Computed values

Within rev-vdW-DF2//r2SCAN+rVV10, the reaction O(g) → O(surface) on aluminum (100) surface, bare before adsorption, with 3.1 × 10¹⁴ O atoms/cm² adsorbed (1.27 nm² supercell) (remark: r2SCAN+rVV10 missed its lab check; a rebuilt layer, which a real surface needn't reach) is found to have a mean energy change of the reaction on going from zero to this coverage of -7.67 eV.